First-principles data

crystal	symmetry	system	method	remark	formation energy E_f [eV]
AuAg₂In	P4/mmm	neutral Au-site vacancy (V_Au), 32-atom host supercell, chemical potentials taken from the elemental phases	GAM	doubtful: it includes the strain energy of another functional's geometry	0.84
Mg3Cu8In	Cm	neutral Cu-on-Mg antisite (next to 12 Cu, 1 In and 3 Mg), 36-atom cell, from the pure elements	SevenNet-0 (machine-learned potential)	-	0.83
Y₆ScGaN₈	R3̄m	neutral Y-site vacancy (V_Y) (site 3 of 3), 48-atom host supercell, chemical potentials taken from the elemental phases	r2SCAN	-	9.43
Ti₂TaNbC₄	Pmmm	neutral C-site vacancy (V_C) (next to 2 Ta and 4 Ti), 32-atom host supercell, chemical potentials taken from the elemental phases	PET-OMat-S (machine-learned potential)	-	0.51
Au₈CuGe₂	C2/m	neutral Cu on the Ge site (Cu_Ge), 33-atom host supercell, chemical potentials taken from the elemental phases	r2SCAN	doubtful	-0.49
Ca4In3	R-3	neutral Ca vacancy (next to 2 Ca and 6 In), 28-atom cell, In-rich	r²SCAN+SOC	doubtful: it includes the strain energy of another functional's geometry	-0.27
Hf₃Ti₅Si₈	Pm	neutral Ti-site vacancy (V_Ti) (site 4 of 5), 32-atom host supercell, chemical potentials taken from the elemental phases	PBEsol	-	3.54
ZrCrGe	P31m	neutral Zr-site vacancy (V_Zr), 27-atom host supercell, chemical potentials taken from the elemental phases	r2SCAN	-	3.70
Ca5Mg	P-62m	neutral Mg vacancy, 36-atom cell, Ca-rich	PET-OMat-S (machine-learned potential)	-	1.06
Mn4FeGe3	P-31m	neutral Mn vacancy (8-fold site), 32-atom cell, from the pure elements	HSE06	doubtful: it includes the strain energy of another functional's geometry	0.54
AlB7P6As2	P3m1	neutral P vacancy (site 3 of 6), 48-atom cell, from the pure elements	PBEsol	-	5.66
La₂GeS₅	Pbam	neutral native S interstitial (Sᵢ), 32-atom host supercell, chemical potentials taken from the elemental phases	HSE06	doubtful: it includes the strain energy of another functional's geometry	1.21
Ba2CuGe3	Fmmm	neutral Ge vacancy (site 2 of 2), 24-atom cell, from the pure elements	r2SCAN	-	1.95
YGaGe	P3m1	neutral Y-site vacancy (V_Y), 24-atom host supercell, chemical potentials taken from the elemental phases	PBEsol	-	3.14
La₂O	P4/mmm	neutral La-site vacancy (V_La) (14-fold site), supercell size: 24 atoms, chemical potential limit: La-rich	r2SCAN	-	1.84
Cu₆CrO₈	Fm3̄m	neutral H at an interstitial site (Hᵢ), 30-atom host supercell, chemical potentials taken from the elemental phases	PBEsol	-	0.11
La₂PdCu₃	Fmmm	neutral Pd-site vacancy (V_Pd), 36-atom host supercell, chemical potentials taken from the elemental phases	HSE06	doubtful: it includes the strain energy of another functional's geometry	2.09
MgHg₃S₃Se	R3m	neutral Mg on the Hg site (Mg_Hg) (next to 3 S and 1 Se), 32-atom host supercell, chemical potentials taken from the elemental phases	SevenNet-l3i5 (machine-learned potential)	-	-2.30
MnNi₁₄As	P4/mmm	neutral O at an interstitial site (Oᵢ), 32-atom host supercell, chemical potentials taken from the elemental phases	BEEF-vdW	doubtful: it includes the strain energy of another functional's geometry	1.20
CoC6N6H3	P-31m	neutral Li interstitial, 32-atom cell, from the pure elements	r²SCAN+rVV10	-	-0.85
La3ScSn12	P4/mmm	neutral C interstitial, 32-atom cell, from the pure elements	r²SCAN+SOC	doubtful: it includes the strain energy of another functional's geometry	2.13
FeCoGa	I4mm	neutral Fe-on-Co antisite, 27-atom cell, from the pure elements	PBEsol	-	0.03
Ba₃Cu₃Si₂	R3̄m	neutral H at an interstitial site (Hᵢ), 32-atom host supercell, chemical potentials taken from the elemental phases	r²SCAN+SOC	doubtful: it includes the strain energy of another functional's geometry	-0.21
Ni₃Fe	Cm	neutral C at an interstitial site (Cᵢ), supercell size: 32 atoms, chemical potential limit: Ni-rich	PET-OMat-S (machine-learned potential)	-	0.90
BaPbHf₂O₆	Amm2	neutral O-site vacancy (V_O) (2-fold site), 30-atom host supercell, chemical potentials taken from the elemental phases	OFR2	doubtful: it includes the strain energy of another functional's geometry	5.38
In₅Al₂N₂P₅	Imm2	neutral P-site vacancy (V_P) (site 5 of 5), 28-atom host supercell, chemical potentials taken from the elemental phases	HSE06	doubtful: it includes the strain energy of another functional's geometry	2.34
ScRhZn4	F-43m	neutral Sc vacancy, 24-atom cell, from the pure elements	HSE06	doubtful: it includes the strain energy of another functional's geometry	4.14
Rb₂NaInF₆	Fm3̄m	neutral Li at an interstitial site (Liᵢ), 30-atom host supercell, chemical potentials taken from the elemental phases	HSE06	doubtful: it includes the strain energy of another functional's geometry	1.03
K₅PdO₂I	P4/mmm	neutral O-site vacancy (V_O), 36-atom host supercell, chemical potentials taken from the elemental phases	SevenNet-l3i5 (machine-learned potential)	-	4.17
InAl₃N₃P	Pm	neutral P-site vacancy (V_P), 32-atom host supercell, chemical potentials taken from the elemental phases	r2SCAN	-	3.01
Ca₂MgPt₇P₃	I4̄m2	neutral Pt-site vacancy (V_Pt) (site 2 of 4), 26-atom host supercell, chemical potentials taken from the elemental phases	HSE06	doubtful: it includes the strain energy of another functional's geometry	1.97
In₇PAs₄Sb₂	R3m	neutral As-site vacancy (V_As) (site 3 of 4), 42-atom host supercell, chemical potentials taken from the elemental phases	HSE06	doubtful: it includes the strain energy of another functional's geometry	2.89